- Si(110), with one H on each top Si atom, etch step H2O2(g) → H2O (near the surface, with no covalent bond to it) + O (on the site's own Si and its neighbour Si), with the surface's Si-Si (the named bond) parted (the first reaction of H2O2 near the Si-Si chain bond of (*Si)(*SiH)2Si(OH)), 1.25 nm² cell: HSE06-D3(BJ)//r²SCAN+rVV10 (remark: its k-points omit Γ, so the gap may be too wide) calculated band gap of the thin slab before the reaction step, including surface states 2.51 eV, E_HOMO − E_vac of the slab before reaction -5.63 eV, vacuum-aligned LUMO level of the starting slab -3.12 eV, calculated HOMO–LUMO gap of the thin slab with the reaction products adsorbed, including surface states 2.48 eV
- (2×1) Ge(100) with one hydrogen atom chemisorbed on each atom of the surface dimers, etch step (*Ge)2GeI2 → the surface without it + GeI2(g) (GeI2 leaving; once the site has reacted with 1 HI), 1.28 nm² slab model: HSE06-D3(BJ)//r²SCAN+rVV10 (remark: its k-points omit Γ, so the gap may be too wide) calculated band gap of the thin slab before the reaction step, including surface states 1.85 eV, E_HOMO − E_vac of the slab before reaction -5.37 eV, vacuum-aligned LUMO level of the starting slab -3.52 eV, calculated thin-slab E_gap incl. surface states after reaction and desorption of any volatile product 0.73 eV, position of the slab's highest occupied electronic level after the step and loss of any gaseous product (vacuum level set to zero) -5.23 eV, E_LUMO − E_vac of the slab (after the step, any gaseous product desorbed) -4.50 eV
- (101) surface of α-cristobalite SiO2 with a single-silanol density of 4.9 nm⁻², etch step (*CH2)SiF3 + HF(g) + NH3(g) → *CH3 + NH3(g) + SiF4(g) (HF breaking the last Si-C back bond, with NH3 as the proton's relay), 1.63 nm² slab model: HSE06-D3(BJ)//r²SCAN+rVV10 calculated band gap of the thin slab before the reaction step, including surface states 7.75 eV, E_HOMO − E_vac of the slab before reaction -9.19 eV, vacuum-aligned LUMO level of the starting slab -1.44 eV, calculated thin-slab E_gap incl. surface states after reaction and desorption of any volatile product 7.68 eV, position of the slab's highest occupied electronic level after the step and loss of any gaseous product (vacuum level set to zero) -9.02 eV, E_LUMO − E_vac of the slab (after the step, any gaseous product desorbed) -1.34 eV
- fully H-terminated diamond(111) (1 ML, one H per top-layer C), etch step (*C)3CH + H2O(g) → (*C)2CH(OH) + *CH (H2O breaking the C-C back bond), 0.88 nm² slab model: r²SCAN+rVV10 (remark: its k-points omit Γ, so the gap may be too wide) calculated band gap of the thin slab before the reaction step, including surface states 3.38 eV, calculated Eg of the thin slab at the TS, surface states included 2.49 eV, calculated HOMO–LUMO gap of the thin slab with the reaction products adsorbed, including surface states 3.41 eV